According to r²SCAN+rVV10, w-ZnS:Mg with Mg at 50% of cation sites (σ = 0, single SQS configuration, Zn<sub>24</sub>Mg<sub>24</sub>S<sub>48</sub>) (remark: not checked against measurements) has a low-frequency dielectric constant for E ⊥ c, clamped cell of 7.19, a clamped static relative permittivity along the c axis of 7.66, an in-plane optical dielectric constant (perpendicular to c) of 4.52 and an ε∞ (E ∥ c) of 4.61.
According to HSE06, GaN (wurtzite), Li content 8.33% and Zr content 16.7% of cation sites (σ = 0, single SQS configuration, Ga<sub>36</sub>Zr<sub>8</sub>Li<sub>4</sub>N<sub>48</sub>) (remark: not checked against measurements) has a low-frequency dielectric constant for E ⊥ c, clamped cell of 10.66 and a clamped static relative permittivity along the c axis of 13.06.
At the r²SCAN+rVV10 level, ZnO (wurtzite), Na content 16.7% and In content 16.7% of cation sites (σ = 0, single SQS configuration, Zn<sub>32</sub>Na<sub>8</sub>In<sub>8</sub>O<sub>48</sub>) (remark: not checked against measurements; the gap is narrow, which makes responses unsure) shows a low-frequency dielectric constant for E ⊥ c, clamped cell of 10.10 and a clamped static relative permittivity along the c axis of 11.10.
At the PBEsol level, w-ZnO:Ca with Ca at 25% of cation sites ((0001)-oriented film at -2% biaxial strain, single Zn<sub>36</sub>Ca<sub>12</sub>O<sub>48</sub> special quasirandom structure) (remark: not checked against measurements) shows a low-frequency dielectric constant for E ⊥ c, clamped cell of 8.86 and a clamped static relative permittivity along the c axis of 10.04.
At the LDA level, GaN (wurtzite), Ca content 12.5% and Ge content 12.5% of cation sites (σ = 0, single SQS configuration, Ga<sub>36</sub>Ca<sub>6</sub>Ge<sub>6</sub>N<sub>48</sub>) (remark: not checked against measurements) shows a low-frequency dielectric constant for E ⊥ c, clamped cell of 10.67 and a clamped static relative permittivity along the c axis of 11.46.
According to HSE06, w-AlN:Fe with Fe at 8.33% of cation sites (σ = 0, single SQS configuration, Al<sub>44</sub>Fe<sub>4</sub>N<sub>48</sub>) has a low-frequency dielectric constant for E ⊥ c, clamped cell of 8.13 and a clamped static relative permittivity along the c axis of 9.65.
At the PBEsol level, wurtzite GaN with Be on 16.7% of the cation sites and Ge on 16.7% of the cation sites (stress-free, one quasi-random Ga32Be8Ge8N48 cell) (remark: not checked against measurements) shows a low-frequency dielectric constant for E ⊥ c, clamped cell of 10.47 and a clamped static relative permittivity along the c axis of 11.58.
According to LDA, wurtzite GaN with Mg on 8.33% of the cation sites and Si on 8.33% of the cation sites ((0001) film at +2% biaxial strain, one quasi-random Ga40Mg4Si4N48 cell) (remark: not checked against measurements) has a low-frequency dielectric constant for E ⊥ c, clamped cell of 10.49 and a clamped static relative permittivity along the c axis of 11.09.